Simulation summary

Mg2SnSiN4 [Cm] (1 + 1 superlattice) was studied in PET-OMAD-S+D3(BJ) (machine-learned potential), where its Debye temperature (elastic) equals 584.4 K.
Within MACE-MPA-0 (machine-learned potential), HfZrAl3 [No. 9] (2 + 2 superlattice) is found to have a Debye temperature (elastic) of 406.0 K.
CrWMn2O8 [No. 38] (1 + 1 superlattice) was studied in MACE-MPA-0 (machine-learned potential), where its Debye temperature (elastic) equals 312.8 K.
Within PET-OMat-S (machine-learned potential), Ca2PtRhSi2 [P-4m2] (1 + 1 superlattice) is found to have a Debye temperature (elastic) of 325.2 K.
SrMg2SnGe [No. 107] (1 + 1 superlattice) was studied in PET-OMat-S (machine-learned potential), where its Debye temperature (elastic) equals 256.7 K.
Hf2Ti2Fe3Ir [No. 99] (2 + 2 superlattice) was studied in PET-OMat-S (machine-learned potential), where its Debye temperature (elastic) equals 329.3 K.
Within MEAM (force field), Fe3Co [No. 59] is found to have a Debye temperature (elastic) of 272.0 K.
Within r2SCAN meta-GGA, LaAlTe2 [Pm] is found to have a Debye temperature (elastic) of 252.0 K.
BaSr2Mg [P4mm] was studied in r2SCAN meta-GGA, where its Debye temperature (elastic) equals 159.1 K.
Within DFT (PBEsol), LiPdCu6 [P4/nmm] (2 + 2 superlattice) is found to have a Debye temperature (elastic) of 358.6 K.
Within DFT (PBEsol), InGaAs2 [No. 156] (1 + 1 superlattice) is found to have a Debye temperature (elastic) of 269.9 K.
BaSr2TeSe2 [No. 9] was studied in MACE-MPA-0+D3(BJ) (machine-learned potential), where its Debye temperature (elastic) equals 228.4 K.
Within PET-MAD-S 1.6 (machine-learned potential), LaSc2Si [No. 63] is found to have a Debye temperature (elastic) of 288.0 K.
Within PET-OMat-S (machine-learned potential), Ti2Pd2SiGe [No. 11] (2 + 2 superlattice) is found to have a Debye temperature (elastic) of 411.1 K.
Within SevenNet-l3i5 (machine-learned potential), ZrNi2SiGe [No. 107] (1 + 1 superlattice) is found to have a Debye temperature (elastic) of 344.3 K.
Within MACE-MPA-0 (machine-learned potential), Ti2CuAl3 [No. 187] is found to have a Debye temperature (elastic) of 561.4 K.
HgGeBiSb [No. 24] (1 + 1 superlattice) was studied in SevenNet-l3i5 (machine-learned potential), where its Debye temperature (elastic) equals 101.7 K.
V4PdIn [No. 65] was studied in PET-OMAD-S (machine-learned potential), where its Debye temperature (elastic) equals 366.7 K.
Within MACE-MPA-0 (machine-learned potential), Hf4V [No. 12] is found to have a Debye temperature (elastic) of 208.5 K.
Within SevenNet-0 (machine-learned potential), Co2PtCu3 [No. 38] is found to have a Debye temperature (elastic) of 295.5 K.
Sc4AuCuAgCd [No. 160] (1 + 1 superlattice) was studied in SevenNet-0 (machine-learned potential), where its Debye temperature (elastic) equals 156.3 K.
Ba4PbP [No. 123] was studied in DFT (PBEsol), where its Debye temperature (elastic) equals 130.9 K.
CoIn2 [No. 140] was studied in DFT (PBEsol), where its Debye temperature (elastic) equals 287.6 K.
Within SevenNet-l3i5 (machine-learned potential), NaLaNiCuAs2 [No. 156] (1 + 1 superlattice) is found to have a Debye temperature (elastic) of 244.1 K.
LaYRh2In4 [No. 38] (1 + 1 superlattice) was studied in PET-OMat-S (machine-learned potential), where its Debye temperature (elastic) equals 213.3 K.
MoCoIr2 [No. 123] was studied in DFT (PBEsol), where its Debye temperature (elastic) equals 472.1 K.
Ba2AgIrS4 [No. 12] (1 + 1 superlattice) was studied in PET-MAD-S 1.6 (machine-learned potential), where its Debye temperature (elastic) equals 168.5 K.
Within PET-OMat-S (machine-learned potential), AgSbSe [No. 62] is found to have a Debye temperature (elastic) of 145.2 K.
Within r2SCAN meta-GGA, MgNbFeCo [No. 129] (1 + 1 superlattice) is found to have a Debye temperature (elastic) of 525.5 K.
Zr2Ta2Pt4SiGe3 [No. 6] (1 + 1 superlattice) was studied in PET-OMAD-S (machine-learned potential), where its Debye temperature (elastic) equals 298.4 K.
Within PET-OMat-S (machine-learned potential), HfTiCo2Pd2In2 [No. 99] (1 + 1 superlattice) is found to have a Debye temperature (elastic) of 273.5 K.
Within PET-OMat-S (machine-learned potential), TaNbB3 [No. 38] (1 + 1 superlattice) is found to have a Debye temperature (elastic) of 684.3 K.